## InP (F-43m), ordered alloy with Te on 1 of 8 P sites, neutral In8P7Te cell of symmetry F-43m
r²SCAN results
mean lattice constant a (of the host's cell): 6.020 Å

## W (Im3̄m), ordered Cr-for-W substitution (1 per 16 W sites), uncharged W₁₅Cr ordered cell, symmetry Pm-3m
RPBE results
mean lattice constant a (of the host's cell): 3.180 Å